When the P_Ni^{0} defect in UNi2P2 (space group I4/mmm) (supercell size: 25 atoms, reference: pure elements) is calculated with PET-OMat-S (machine-learned potential), the E_form is 1.92 eV. When a neutral Sc vacancy (next to 1 Rh, 3 Sc and 12 Zn) in Sc3RhZn8 (space group Cm) (36-atom cell, from the pure elements) is calculated with r²SCAN+SOC (remark: doubtful: it includes the strain energy of another functional's geometry), the E_form is 2.18 eV. We ran DFT-HSE06 on the V_Al^{0} defect in Hf3Rh2NiInAl2 (space group Cm) (supercell size: 27 atoms, reference: pure elements) (remark: doubtful: it includes the strain energy of another functional's geometry) and found that its E_form is 3.33 eV. When the Li_i^{0} defect in Ge4Si3 (space group Cm) (42-atom host supercell, Ge-rich regime) is calculated with r²SCAN-L (remark: doubtful: it includes the strain energy of another functional's geometry), the E_form is 0.52 eV. We ran rev-vdW-DF2 on the Al_Ir^{0} defect in Ir2RhAl3 (space group P4/mmm) (supercell size: 24 atoms, reference: pure elements) (remark: doubtful: it includes the strain energy of another functional's geometry) and found that its E_form is 2.53 eV. We ran DFT-PBEsol on the V_N^{0} defect (next to 6 Ti) in HfTiInN (space group P-3m1) (supercell size: 32 atoms, reference: pure elements) and found that its E_form is 4.99 eV. We ran DFT (LDA) on the V_Zn^{0} defect (site 2 of 4) in CdZnSSe (space group R3m) (supercell size: 48 atoms, reference: pure elements) (remark: doubtful: it includes the strain energy of another functional's geometry) and found that its E_form is 3.79 eV. When a neutral Te vacancy (site 1 of 2) in Cd2Hg2SeTe3 (space group Pmm2) (32-atom cell, from the pure elements) is calculated with MS-B86bl (remark: doubtful: it includes the strain energy of another functional's geometry), the E_form is 1.64 eV. When the Vac_V^{0} defect (site 2 of 2) in TiV2MoN4 (space group P3m1) (supercell size: 32 atoms, reference: pure elements) is calculated with DFT-r2SCAN, the E_form is 2.36 eV. When the V_Zn^{0} defect (site 3 of 3) in La2Zn4SnGe3 (space group P-4m2) (supercell size: 30 atoms, reference: pure elements) is calculated with r²SCAN+D3(BJ)-ATM+SOC (remark: doubtful: it includes the strain energy of another functional's geometry), the E_form is -0.40 eV. We ran rMS-RPBEl on a neutral Zr vacancy (site 1 of 5) in HfZr12Al3 (space group P4/mmm) (32-atom cell, from the pure elements) (remark: doubtful: it includes the strain energy of another functional's geometry) and found that its E_form is 2.50 eV. We ran DFT-HSE06 on the V_Sb^{0} defect (site 1 of 6) in Ga6AlAsSb6 (space group R3m) (supercell size: 42 atoms, reference: pure elements) (remark: doubtful: it includes the strain energy of another functional's geometry) and found that its E_form is 3.39 eV. When a neutral O interstitial in Ca3Cu2O5 (space group Immm) (50-atom cell, from the pure elements) is calculated with r²SCAN+rVV10, the E_form is 0.31 eV. When a neutral Te-on-Se antisite (site 2 of 5) in Cd3Zn3Se5Te (space group Cm) (36-atom cell, from the pure elements) is calculated with r²SCAN+rVV10 (remark: doubtful: it includes the strain energy of another functional's geometry), the E_form is 0.65 eV. We ran PBEsol+D3(BJ) on the V_P^{0} defect (site 1 of 3) in Al7P6As (space group Imm2) (supercell size: 28 atoms, reference: pure elements) (remark: doubtful: it includes the strain energy of another functional's geometry) and found that its E_form is 4.04 eV. When the Se_i^{0} defect in Ti2Sn2SSe7 (space group P3m1) (supercell size: 36 atoms, reference: pure elements) is calculated with vdW-DF2 (remark: doubtful: it includes the strain energy of another functional's geometry), the E_form is 1.81 eV. We ran DFT-HSE06 on the V_Br^{0} defect (site 1 of 3) in cesium tetrabromogallate (space group Pnma) (supercell size: 24 atoms, reference: pure elements) (remark: doubtful: it includes the strain energy of another functional's geometry) and found that its E_form is 2.65 eV. We ran vdW-DF on a neutral Fe-on-Co antisite (next to 6 Co, 7 Fe and 1 Pt) in Fe5Co7Pt2 (space group C2/m) (28-atom cell, from the pure elements) (remark: doubtful: it includes the strain energy of another functional's geometry) and found that its E_form is 0.10 eV. When the Ni_Co^{0} defect (next to 8 Co, 2 Cu and 2 Ni) in Co4NiCu (space group R3) (supercell size: 24 atoms, reference: pure elements) is calculated with SevenNet-l3i5 (machine-learned potential), the E_form is -0.10 eV. We ran DFT-PBEsol on the V_Ca^{0} defect (next to 12 Ag, 3 Ca and 1 Ga) in Ca3Ag8Ga (space group Cm) (supercell size: 36 atoms, reference: pure elements) and found that its E_form is 1.71 eV. We ran DFT-r2SCAN on a neutral As-on-Ga antisite (site 1 of 2) in In3Ga2AlAs6 (space group Pm) (24-atom cell, from the pure elements) and found that its E_form is 2.05 eV. When the V_Ba^{0} defect (site 1 of 2) in Ba3Fe2SnO9 (space group P4/mmm) (supercell size: 30 atoms, reference: pure elements) is calculated with DFT-HSE06 (remark: doubtful: it includes the strain energy of another functional's geometry), the E_form is 9.90 eV. We ran PET-OMAD-S (machine-learned potential) on the Vac_Ta^{0} defect (site 3 of 3) in Ta3TiVC5 (space group I4mm) (supercell size: 50 atoms, reference: pure elements) and found that its E_form is 4.79 eV. We ran rVV10 on the V_In^{0} defect (site 2 of 2) in InSbSTe2 (space group P1) (supercell size: 30 atoms, reference: pure elements) (remark: doubtful) and found that its E_form is 1.64 eV.